Calculated properties

Q: What does r²SCAN give for Sc3Cu4Sn4 (Immm)?
A: The average interband ε₂ between 800 and 2500 nm is 24.

Q: What does r²SCAN give for RuIrCu (P4/nmm)?
A: The ruthenium electric field gradient (Vzz) is -2.28 ×10²¹ V/m², the EFG asymmetry parameter η at the Ru site is 0.00, the absolute value of the nuclear quadrupole coupling constant of ruthenium is 25.3 MHz, the maximum ruthenium nuclear quadrupole resonance (NQR) frequency is 7.60 MHz, the copper electric field gradient (Vzz) is 0.81 ×10²¹ V/m² and the EFG asymmetry parameter η at the Cu site is 0.00.

Task: estimate the r²SCAN result for CoPt (Cmcm).
Answer: elastic stiffness C11 435 GPa, elastic stiffness C12 143 GPa, elastic stiffness C13 138 GPa, elastic stiffness C22 378 GPa, elastic stiffness C23 175 GPa and elastic stiffness C33 375 GPa

Task: estimate the r²SCAN result for YRhPdIn (F-43m).
Answer: elastic shear modulus 19.1 GPa, Young's modulus of elasticity 54.5 GPa, Poisson's ratio ν 0.43, calculated density 9.21 g cm⁻³, bulk modulus (K) 126 GPa and A^U 15

Task: estimate the r²SCAN result for CrIr8 (I4/mmm).
Answer: real part of the relative permittivity at 633 nm -13 and ε2 at 633 nm 44

Task: estimate the r²SCAN+rVV10 result for Ba2Cu2SbAs (P-6m2).
Answer: ε2 at 3 eV excluding the intraband (Drude) term 7.9 and ε2 at 5 eV excluding the intraband (Drude) term 7.6

Q: What does r²SCAN give for CsAgGeF6 (P312)?
A: The electron mass m* in the basal (ab) plane is 0.60 m0 and the electron m* (∥ c) is 0.76 m0.

Task: estimate the r²SCAN result for MoNi3Zn2 (P4/mmm).
Answer: Mo 4d PDOS at EF (states/eV/Mo atom) 0.98, Ni 3d PDOS at EF (states/eV/Ni atom) 0.54 and Zn 3d PDOS at EF (states/eV/Zn atom) 0.011

Q: What does r²SCAN give for Sr3Zn2Si2 (C2/m)?
A: The L* is 71, the color coordinate a* is 1, the color parameter b* is 1 and the CIELAB chroma C* is 1.

Task: estimate the r²SCAN result for Sc3IrCu2Al3 (P-62m).
Answer: spectral position of the reflectivity minimum 420 nm and reflectance at the dip 39 %

Task: estimate the r²SCAN result for SrCaF5 (P4/mmm).
Answer: strontium electric field gradient (Vzz) -1.60 ×10²¹ V/m², EFG asymmetry parameter η at the Sr site 0.00, absolute value of the nuclear quadrupole coupling constant of strontium 11.8 MHz, maximum strontium nuclear quadrupole resonance (NQR) frequency 1.97 MHz, calcium electric field gradient (Vzz) 0.48 ×10²¹ V/m² and EFG asymmetry parameter η at the Ca site 0.00

Task: estimate the r²SCAN result for CdScIO6 (P-31c).
Answer: shortest I–O distance 1.88 Å, shortest Sc–O distance 2.11 Å and shortest Cd–O distance 2.34 Å

Task: estimate the r²SCAN result for Ca2Pt3Zn (R-3m).
Answer: shortest Pt–Zn distance 2.61 Å and shortest Ca–Pt distance 3.03 Å

Task: estimate the r²SCAN+U result for Cu11Mn13O32 (C2/m).
Answer: shortest Mn–O distance 1.92 Å and shortest Cu–O distance 1.95 Å

Task: estimate the r²SCAN+rVV10 result for Zr2TiTe6 (C2/m).
Answer: E_form -0.97 eV/atom

Task: estimate the r²SCAN+rVV10 result for W2MoTe4Se2 (P3m1).
Answer: energy separation between the two highest valence bands 0.13 eV